Computed values

## clean NiAl(110) surface, C atom (bonded to 3 H and N; one of 6 alike) of intact adsorbed SiH(NMe2)3, surface concentration Γ = 1.08 nm⁻²
r2SCAN on r2SCAN+rVV10 geometries results
remark: at best metastable, as a reacted form is lower; the hole is probably overscreened in this small cell
q_Bader(C) with the core hole (hole charge included): -0.82 e
increase in the adsorbate's Bader electron population with the core hole (an overestimate of the charge transfer): 0.41

## a stack of amorphous SiO2 on amorphous InGaZnO4, interface 2
HSE06 results
remark: one small model of the interface; this method missed its lab check
hole barrier from the VBM of amorphous InGaZnO4 to the VBM of amorphous SiO2 (valence band offset): 1.16 eV
conduction band offset, EC(a-SiO2) − EC(a-InGaZnO4): 3.69 eV

## adsorbed layer of H atoms on Al/Rh-terminated RhAl(110), supercell area of 1.01 nm²
rev-vdW-DF2 results
Φ at 15.8 adsorbates per nm²: 4.32 eV
mean atoms-in-molecules (Bader) net charge per adsorbate at 15.8 per square nanometre: -0.31 e
Φ at 17.8 adsorbates per nm²: 4.52 eV
mean atoms-in-molecules (Bader) net charge per adsorbate at 17.8 per square nanometre: -0.30 e
Φ at 21.8 adsorbates per nm²: 4.94 eV
mean atoms-in-molecules (Bader) net charge per adsorbate at 21.8 per square nanometre: -0.31 e

## NH3 precursor or reactant on an unpassivated monoclinic ZrO2(001) surface, not dissociated, surface concentration 0.93E14 cm-2
r2SCAN+rVV10 results
remark: the surface is metastable, as it has a lower form
E_slab+ads − E_slab − E_ads,free: -1.51 eV

## P21/c monoclinic ZrO2 with cation-site La (6.25%) and anion-site H (3.12%), unstressed, disorder represented by a single Zr30La2O62H2 quasirandom cell
HSE06 results
remark: not checked against measurements
theoretical band-gap energy (counting any defect levels): 5.34 eV

## nitrogen incorporated in place of oxygen in an amorphous Ga-Zn-O network (Ga-to-Zn ratio of 5 to 1), O site, first coordination shell in the undefected structure: 3 Ga at 1.83, 1.86, 1.93 Å
HISS results
remark: a learned potential made the glass; not checked against measurements, and a related check on crystals missed; a single hole may be bound too weakly; one site in one model; includes a lasting rearrangement of the glass
effective electron–electron correlation energy U: 0.71 eV

## rock-salt Ga0.75Sc0.25N doped with 4.17 at.% Lu (cation basis), unstressed, disorder represented by a single Ga34Sc12Lu2N48 quasirandom cell
PBEsol results
remark: the same calculation in HSE06 missed its lab check
theoretical band-gap energy (counting any defect levels): 1.28 eV

## gas-phase DEA channel W(CO)4(OH2) + e⁻ → W(CO)4⁻ + H2O
r2SCAN-D4//ωB97X-D3(BJ) results
remark: not checked against measurements
Eth (thermochemical, 0 K): -0.98 eV

## clean InN(10-10), reaction Be (adatom) + In (top layer) → Be (top layer) + In (adatom) (an adatom's exchange into the top layer), 1.61 nm² cell
transition-state theory on RPBE//r2SCAN+rVV10 results
remark: not checked against measurements; a carrier lies partly on the slab's underside
log10 of the rate coefficient for crossing the barrier, in s⁻¹, at 400 °C: 7.0
log10 of the rate coefficient for crossing the barrier, in s⁻¹, at 550 °C: 8.1
log10 of the rate coefficient for crossing the barrier, in s⁻¹, at 700 °C: 8.9

## MgO (Fm-3m), P_Mg, defect charge of +3
PBEsol results
phosphorus–oxygen distance for the 6 closest oxygen neighbors: 1.77 angstrom
harmonic phosphorus–oxygen stretch constant for the 6 closest oxygen atoms: 2.7 eV/Å²

## gas-phase dissociative electron attachment e⁻ + NiF(dmamp) → NiF + dmamp⁻, dmamp: 1-dimethylamino-2-methyl-2-propoxo
B2GP-PLYP-D3(BJ)//ωB97X-D3(BJ) results
remark: not checked against measurements
Eth (thermochemical, 0 K): 2.38 eV

## pristine Ag(111), ordered monolayer of the thiol C12H10S (R-SH → RS* + ½ H2, R = biphenyl-4-yl), packing density 3.47 molecules/nm², 1 per supercell
rev-vdW-DF2 results
remark: not checked against measurements
work function of the unfunctionalized surface: 4.76 eV